gaseous Al(C2H5)3 by rev-vdW-DF2//r2SCAN+rVV10 (remark: only r2SCAN+rVV10 has a lab check's verdict) => E(dimer) − 2E(monomer), per dimer -0.87 eV
single gas-phase pair of neutral H and Cd atoms, lowest electronic state found, relative to the separate atoms by scalar-relativistic ωB97M-V (remark: not checked against measurements) => interaction energy at a separation of 0.6 Å 61.63 eV, interaction energy at a separation of 0.7 Å 36.15 eV, interaction energy at a separation of 0.8 Å 21.91 eV, interaction energy at a separation of 0.9 Å 13.37 eV, interaction energy at a separation of 1 Å 8.004 eV, interaction energy at a separation of 1.1 Å 4.549 eV
a-InGaZnO4 at a low density of 5.24 g/cm³, O atom (bonded to 1 In and 2 Ga; 3.42 Å from the defect) at an O vacancy holding two H (charge 0; as two H on metals; the missing O was bonded to 2 Ga and 1 Zn; nearest metals Zn at 1.7 Å, Ga at 2.0 Å, Ga at 2.7 Å, Zn at 2.8 Å and Zn at 3.5 Å) by DFT-r2SCAN (remark: not checked against measurements; a learned potential made the glass; includes a lasting rearrangement of the glass; with the core hole its sign may differ) => O 1s BE shift (initial state only) vs. mean O BE of the defect-free film 0.59 eV, O 1s BE shift (initial state only, same atom, defective minus pristine) 0.11 eV
zinc-blende ZnTe, boron dopant on a zinc site by r2SCAN+rVV10 => nearest-neighbor B-Zn distance (charge state -1) 2.04 Å, distance of the B atom from the lattice site, charge -1 1.32 Å
subsurface interstitial O under the Rh(111) surface, the most weakly bound atom of an adsorbed layer of 10.6 O atoms/nm² (6 per cell), with the others left on the surface, most stable site 2.15 to 4.3 Å deep by rev-vdW-DF2 => maximum host-atom displacement induced by all O atoms in the cell 0.53 Å, total strain energy of the substrate in the simulation cell, arising from all its O atoms 2.28 eV
N(CH3)3(ads) → CH3N(CH2)CH3(ads) + H(ads) on the Ni(111) surface by harmonic transition-state theory on rev-vdW-DF2 (remark: this method missed its lab check on barriers) => log10 k_fwd (s⁻¹) at 200 °C 5.7, log10 k_fwd (s⁻¹) at 300 °C 6.9, log10 k_fwd (s⁻¹) at 400 °C 7.8, log₁₀(k_−1/s⁻¹), reverse step, per site with θ = 1 for each reacting adsorbate, T = 300 °C 5.2, log10 of the reactive sticking coefficient at 300 °C -1.0
gaseous RuF6 by ωB97M-V//PBE0-D3(BJ) => energy of the broken-symmetry singlet relative to the triplet 28.8 kJ/mol
surface reaction cyclo[CH(O)CH2CH2CHCHCH2CH2CH](ads) → cyclo[C(O)CH2CH2CHCHCH2CH2CH](ads) + H(ads) on Cu(111) by optB88-vdW//rev-vdW-DF2 (remark: the same calculation in rev-vdW-DF2 missed its lab check) => barrier height from the adsorbed reactant to the transition state 0.79 eV
gas-phase reaction YH3 + H2O → YH2(OH) + H2 by PBE0-D3(BJ) => imaginary frequency of the transition state (absolute value) 649 cm^-1, breaking O-H bond length in the transition state 1.123 Å, breaking Y-H bond length in the transition state 2.121 Å, R(H-H) at the transition state, bond formation 1.196 Å, r‡(Y···O), forming 2.218 Å
the reaction HCHO* → HCO* + H* on Mo(111) by harmonic transition-state theory on rev-vdW-DF2 (remark: this method missed its lab check on barriers) => log10 k_fwd (s⁻¹) at 200 °C 8.8, log10 k_fwd (s⁻¹) at 300 °C 9.6, log10 k_fwd (s⁻¹) at 400 °C 10.2, log₁₀(k_−1/s⁻¹), reverse step, per site with θ = 1 for each reacting adsorbate, T = 300 °C 8.3, log10 of the reactive sticking coefficient at 300 °C 0.0
wurtzite AlN [No. 186], carbon dopant on a nitrogen site neighboring a vacant aluminum site, charge -2, atom: N with 3 Al at 1.80 to 1.82 Å, 2.1 Å from the defect by PBEsol ΔSCF on r2SCAN geometries (remark: such values missed their lab check) => E_B(N 1s) − E_B(N 1s, perfect crystal) -2.48 eV
the gas-phase reaction Cu(hfac)(vtms) + H2 → CuH(vtms) + Hhfac, hfac: hexafluoroacetylacetonato, vtms: vinyltrimethylsilane by transition-state theory on ωB97M-V (remark: not checked against measurements; the saddle lies below the separated products; oxidative addition wasn't searched) => log10 of the pseudo-first-order rate coefficient (s⁻¹) at 200 °C under 100 Pa of the co-reactant -9.2, log10 of the pseudo-first-order rate coefficient (s⁻¹) at 300 °C under 100 Pa of the co-reactant -6.9, log10 of the pseudo-first-order rate coefficient (s⁻¹) at 400 °C under 100 Pa of the co-reactant -5.3
single gas-phase pair of neutral La and Tl atoms, lowest electronic state found, classical scattering by the repulsive part of the potential, by centre-of-mass energy by scalar-relativistic MP2 (remark: not checked against measurements; less sure, as one determinant describes the pair poorly) => σ_MT(E = 1000 eV) 2.35 Å², σ_MT(E = 3000 eV) 1.32 Å²
amorphous oxide of In and Zn in the atomic ratio 1:3, O atom (neighbours Zn at 2.02 Å (which has 4 O), Zn at 2.04 Å (4 O), In at 2.13 Å (5 O), In at 2.57 Å (6 O), In at 2.62 Å (5 O); 1.77 Å from the defect) at an O vacancy (charge +2; the missing O was bonded to 3 In and 1 Zn; nearest metals In at 2.0 Å, In at 2.2 Å, In at 2.6 Å, Zn at 2.8 Å and Zn at 2.9 Å) by LAK ΔSCF on r2SCAN geometries (remark: not checked against measurements; a learned potential made the glass; includes a lasting rearrangement of the glass; without the cell's charged background, about 0.2 eV higher per unit of positive charge) => O 1s binding energy relative to the average for oxygen in the defect-free film -0.04 eV
gaseous POI2, name: diiodooxophosphorus by ωB97X-D3(BJ) => R_P–O 1.470 Å, distance from central P to ligand I 2.417 Å, angle I-P-I 106 degrees, I–P–O angle 114 degrees
individual Cu adatom at the Ru(0001) B-step with triangular microfacets by RPBE (remark: the same calculation in r2SCAN+rVV10 missed its lab check on barriers) => upper-terrace diffusion barrier (hopping) 0.106 eV, energy barrier for hops parallel to the step, at its lower edge 0.424 eV, step-down diffusion barrier via the hopping mechanism, relative to the upper-edge site 0.472 eV, Ehrlich–Schwöbel barrier via hopping (saddle-point energy at the step minus that on the terrace) 0.427 eV, E_a for step descent by exchange (initial state at the upper step edge) 1.149 eV, Ehrlich–Schwoebel barrier for exchange (step-descent saddle energy minus terrace saddle energy) 1.104 eV